DFT results

Crystal & Space group & System & Functional & Remark & Result \\
\hline
methyl-terminated amorphous SiO$_2$ with residual OH (2.8 Si-CH$_3$ and 1.4 OH per nm²), a model of SiOCH & - & reaction O-[C6H15Si]* + Ru(EtCp)2 → O-Ru(EtCp)* + [C6H15Si]EtCp (Ru(EtCp)2 = bis(ethylcyclopentadienyl)ruthenium) at a full inhibitor layer of butyl(dimethylamino)dimethylsilane (bound by SiMe2(nBu)(NMe2) + H* → SiC6H15* + C2H7N; 0.7 per nm²), 1.45 nm² cell & optB88-vdW//r2SCAN+rVV10 & not checked against measurements; one patch of a glass that a learned potential made; the slab may have a lower form & reaction energy (from the separated reactants to the adsorbed products) 2.17 eV; reaction energy (from the separated reactants to the separated products) 3.51 eV \\
bare W(110) & - & reaction [C4H10O3P]H* + HfCp(NMe2)3 → [C4H10O3P]Hf(C5H5)(NMe2)2* + HNMe2 (HfCp(NMe2)3 = (cyclopentadienyl)tris(dimethylamido)hafnium) at a full inhibitor layer of butylphosphonic acid (bound by BuPO3H2 → PC4H10O3* + ½ H2; 5.4 per nm²), 1.48 nm² cell, gas at 10 Pa & transition-state theory on optB88-vdW//r2SCAN+rVV10 & not checked against measurements; from a constrained structure, not a true saddle; with estimated vibrations & Arrhenius activation energy of the reaction from the adsorbed state (250 °C) 6.15 eV; log10 of the rate constant of the reaction from the adsorbed state in s⁻¹ (250 °C) -51.1; log10 of the reaction probability per collision (250 °C) -62.6 \\
monoclinic hafnia & P2$_1$/c & sulfur substitutional on oxygen (SO), threefold O site, neutral, S relaxed off the site, 1e20 defects/cm³, averaged over directions & HSE06 (partly with r2SCAN force constants) + T-matrix and Boltzmann transport & the same calculation in r2SCAN missed its lab check; the host's anharmonic force constants fit less well than usual & reduction of the lattice thermal conductivity at 300 K 16 %; added thermal resistivity at 300 K 14 m K/kW \\
(0001)-oriented β-Si$_3$N$_4$ with 6.0 NH$_2$ and 6.0 NH surface species per nm² & - & band of the symmetric N-H stretch of hydrogen-bonded NH2 bonded to Si (one mode per cell) at the reacting site before the step N-MoF5* + NH3 → N-MoF4(NH2)* + HF (earlier: MoF6 binds at N-H and loses F as HF; one surface proton had also moved), 1.5 nm² cell & DFT-PBEsol & not checked against measurements; rough, from few k-points & infrared intensity (per cell, summed over both in-plane directions) 330 km/mol \\
formation of H$_2$ and GeHF(OH)(SiH$_3$) from H$_2$O and GeH$_2$F(SiH$_3$) in aqueous solution & - & undissociated molecules at 1 mol/L in pure water, no explicit solvent & r2SCAN-D4/SMD//B3LYP-D4 & checked against only a few measurements & Gibbs energy of reaction at 25 °C -26.6 kJ/mol \\
pristine MgO(100) & - & surface Mg atom (bonded to 5 O, and to F of the adsorbate; level with the adsorbate-free surface's top heavy atom; one of 4 alike) beside intact adsorbed SiF4, coverage 0.71 per nm² & r2SCAN on r2SCAN+rVV10 geometries & - & Bader charge of Mg (ground state) 1.68 e; Bader charge of Mg (with the core hole, counting its charge) 2.29 e \\
low-density amorphous InGaZnO$_4$ (5.53 g/cm³) & - & In atom (bonded to 6 O at 2.07 to 2.25 Å), defect-free, quenched sample 5 & DFT (r2SCAN) & such values missed their lab check, which had only other elements; a learned potential made the glass; the sign means little, as η is near 1 & quadrupole coupling C_Q of ¹¹⁵In -153 MHz; field-gradient asymmetry η 0.94 \\
isolated Mo adatom on Ru(10-10) & - & - & r2SCAN+rVV10 & this method missed its lab check on metal adatoms; the slab's magnetism may be an artefact & adsorption energy from the free atom (negative if bound) -5.216 eV \\